First-principles data

1. tetragonal SrCoO2 in I-42d: HSE06 mean altermagnetic splitting in HSE06 0.013 eV
2. monoclinic NH4Cu2F5·NH3 in Cc: HSE06 mean altermagnetic splitting in HSE06 0.052 eV